{"formula": "monoclinic MgCd₄S₅", "sg": "Cm, no. 8", "case": "Cl substituting for S (site 2 of 5), 1/15 substitution", "xc": "LAK", "remark": "doubtful", "total spin magnetic moment of the cell [μB]": 0.003, "maximum site-projected spin moment [μB]": 0.000}
{"formula": "triclinic ZnIn₂S₂Se₂", "sg": "P1, no. 1", "case": "P substituting for Se (site 2 of 2), 1/10 substitution", "xc": "r²SCAN+D4", "total spin magnetic moment of the cell [μB]": 1, "maximum site-projected spin moment [μB]": 0.482}
{"formula": "hexagonal perovskite barium nickel trioxide", "case": "Lu substituting for Ba, 1/6 substitution", "xc": "BEEF-vdW", "total spin magnetic moment of the cell [μB]": 0.999, "maximum site-projected spin moment [μB]": 0.688}
{"formula": "tetragonal BaSr₂AlO₄F", "sg": "I4/mcm, no. 140", "case": "Zn substituting for Al, 1/4 substitution", "xc": "r²SCAN+D3(BJ)-ATM", "total spin magnetic moment of the cell [μB]": 1, "maximum site-projected spin moment [μB]": 0.198}
{"formula": "hexagonal copper trifluoride", "sg": "P6₃22, no. 182", "case": "neutral missing F atom, 24-atom supercell", "xc": "PBEsol", "remark": "doubtful: the cells may be in different spin or electronic states, so their differences needn't come from the stated change", "total spin magnetic moment of the cell [μB]": 1}
{"formula": "HP2-silicon(IV) sulfide", "case": "Rh substituting for Si (site 3 of 3), 1/12 substitution", "xc": "N12", "total spin magnetic moment of the cell [μB]": 1.001, "maximum site-projected spin moment [μB]": 0.421}
{"formula": "orthorhombic In₂PAs", "sg": "Pmm2, no. 25", "case": "neutral In-on-P antisite (site 2 of 3), 32-atom supercell", "xc": "WC", "remark": "doubtful: the moment doesn't fit the electron count, so bands are partly filled on this k-mesh", "total spin magnetic moment of the cell [μB]": 1.536, "maximum site-projected spin moment [μB]": 0.373}
{"formula": "rhombohedral Cd₄ZnSTe₄", "sg": "R3m, no. 160", "case": "Sb substituting for Te (site 1 of 4), 1/16 substitution", "xc": "r²SCAN+D4", "remark": "doubtful: the moment doesn't fit the electron count, so bands are partly filled on this k-mesh", "total spin magnetic moment of the cell [μB]": 0.556, "maximum site-projected spin moment [μB]": 0.157}
{"formula": "Sc2V2O7", "sg": "C2/m", "case": "S substituting for O (2-fold site), 7.14% S", "xc": "PBEsol", "total spin magnetic moment of the cell [μB]": 4, "maximum site-projected spin moment [μB]": 0.765}
{"formula": "hexagonal CsRbLa₂O₄", "sg": "P-6m2, no. 187", "case": "neutral missing O atom (site 1 of 2), 32-atom supercell", "xc": "LDA", "total spin magnetic moment of the cell [μB]": 0.000, "maximum site-projected spin moment [μB]": 0.000}
{"formula": "scheelite zirconium orthogermanate", "case": "La substituting for Zr, 1/4 substitution", "xc": "r2SCAN", "total spin magnetic moment of the cell [μB]": 1, "maximum site-projected spin moment [μB]": 0.238}
{"formula": "rhombohedral RbZn₄P₃", "sg": "R-3m, no. 166", "case": "neutral missing P atom (4-fold site), 32-atom supercell", "xc": "GAM", "remark": "doubtful: the moment doesn't fit the electron count, so bands are partly filled on this k-mesh", "total spin magnetic moment of the cell [μB]": 0.556, "maximum site-projected spin moment [μB]": 0.064}
{"formula": "hexagonal K₂ThF₆", "sg": "P-62m, no. 189", "case": "O substituting for F (10-fold site), doped with 16.7% oxygen", "xc": "r2SCAN", "total spin magnetic moment of the cell [μB]": 1, "maximum site-projected spin moment [μB]": 0.903}
{"formula": "tetragonal germanium(IV) selenide", "sg": "I-42d, no. 122", "case": "I substituting for Se, 1/32 substitution", "xc": "PBEsol", "remark": "doubtful", "total spin magnetic moment of the cell [μB]": 0.495, "maximum site-projected spin moment [μB]": 0.047}
{"formula": "trigonal NaSrLaBr₆", "sg": "P3, no. 143", "case": "neutral native Sr interstitial, 27-atom supercell", "xc": "rSCAN", "total spin magnetic moment of the cell [μB]": 0.000, "maximum site-projected spin moment [μB]": 0.121}
{"formula": "Ga5N2As2Sb", "sg": "R3m", "case": "Si substituting for As (site 1 of 2), 1 in 8", "xc": "r²SCAN+D3(BJ)-ATM", "remark": "doubtful", "total spin magnetic moment of the cell [μB]": 0.360, "maximum site-projected spin moment [μB]": 0.027}
{"formula": "orthorhombic RuIn₂BiO₈", "sg": "Cmmm, no. 65", "case": "neutral missing O atom (next to 1 Bi, 1 In and 1 Ru), 24-atom supercell", "xc": "r2SCAN", "remark": "doubtful: the cells may be in different spin or electronic states, so their differences needn't come from the stated change", "total spin magnetic moment of the cell [μB]": 4.046, "maximum site-projected spin moment [μB]": 1.567}
{"formula": "MgIn2GeO6", "sg": "R3", "case": "P substituting for O (site 2 of 2), 1 in 24", "xc": "PBEsol", "total spin magnetic moment of the cell [μB]": 1, "maximum site-projected spin moment [μB]": 0.342}
{"formula": "orthorhombic dicalcium stannate", "sg": "Pbam, no. 55", "case": "Mn substituting for Ca, 1/8 substitution", "xc": "r2SCAN", "total spin magnetic moment of the cell [μB]": 5, "maximum site-projected spin moment [μB]": 4.441}
{"formula": "triclinic ScSb₃Se₄Te₂", "sg": "P1, no. 1", "case": "neutral missing Sb atom (site 3 of 3), 30-atom supercell", "xc": "rVV10", "remark": "doubtful", "total spin magnetic moment of the cell [μB]": 0.442, "maximum site-projected spin moment [μB]": 0.098}
{"formula": "tetragonal PrBi₂O₄Br", "sg": "P4/mmm, no. 123", "case": "neutral native O interstitial, 32-atom supercell", "xc": "HSEsol", "remark": "doubtful", "total spin magnetic moment of the cell [μB]": 7}
{"formula": "hexagonal La₃MnGaS₇", "sg": "P6₃, no. 173", "case": "As substituting for S (site 1 of 3), 1/14 substitution", "xc": "r²SCAN+rVV10", "remark": "not the ground state", "total spin magnetic moment of the cell [μB]": 9, "maximum site-projected spin moment [μB]": 4.266}
{"formula": "trigonal Zr₄TiCrN₆", "sg": "P3m1, no. 156", "case": "O substituting for N (site 3 of 6), 1/24 substitution", "xc": "HSE06", "total spin magnetic moment of the cell [μB]": 10.15, "maximum site-projected spin moment [μB]": 2.364}
{"formula": "rhombohedral SrB₂PtO₆", "sg": "R-3, no. 148", "case": "Ge substituting for B, doped with 25% germanium", "xc": "PBEsol", "total spin magnetic moment of the cell [μB]": 1, "maximum site-projected spin moment [μB]": 0.154}
{"formula": "Cd7HgSe7Te", "sg": "P3m1", "case": "Au substituting for Cd (site 1 of 7), 1 in 21", "xc": "PBEsol", "remark": "doubtful", "total spin magnetic moment of the cell [μB]": 0.216, "maximum site-projected spin moment [μB]": 0.036}
{"formula": "antiperovskite Co₃SnC", "sg": "Pm-3m, no. 221", "case": "B substituting for C, 1/7 substitution", "xc": "PBEsol", "remark": "doubtful", "total spin magnetic moment of the cell [μB]": 6.893}
{"formula": "monoclinic InGa₆P₄As₃", "sg": "Cm, no. 8", "case": "neutral missing P atom (site 2 of 4), 42-atom supercell", "xc": "PBEsol", "remark": "doubtful", "total spin magnetic moment of the cell [μB]": 0.373, "maximum site-projected spin moment [μB]": 0.035}
{"formula": "cubic DyFe₄Cu₃O₁₂", "sg": "Im-3, no. 204", "case": "neutral missing Fe atom, 40-atom supercell", "xc": "HSE06", "total spin magnetic moment of the cell [μB]": 20}
{"formula": "LiAgPb2Cl6", "sg": "R3", "case": "neutral Ag-on-Pb antisite (site 1 of 2), 40-atom cell", "xc": "PBEsol", "total spin magnetic moment of the cell [μB]": 1, "maximum site-projected spin moment [μB]": 0.113}
{"formula": "triclinic Al₅B₂₀C₂N₂₃", "sg": "P1, no. 1", "case": "large pair separation", "xc": "r2SCAN", "remark": "doubtful: the moment doesn't fit the electron count, so bands are partly filled on this k-mesh", "total spin magnetic moment of the cell [μB]": 1.052, "maximum site-projected spin moment [μB]": 0.317}
{"formula": "rhombohedral CaTlTeI", "sg": "R3m, no. 160", "case": "neutral missing Ca atom, 28-atom supercell", "xc": "v2-sregTM", "remark": "doubtful: the moment doesn't fit the electron count, so bands are partly filled on this k-mesh", "total spin magnetic moment of the cell [μB]": 1.326, "maximum site-projected spin moment [μB]": 0.150}
{"formula": "orthorhombic ReCl₂Br₂", "sg": "Immm, no. 71", "case": "Se substituting for Cl, 1/12 substitution", "xc": "TASK", "total spin magnetic moment of the cell [μB]": 1.001, "maximum site-projected spin moment [μB]": 1.865}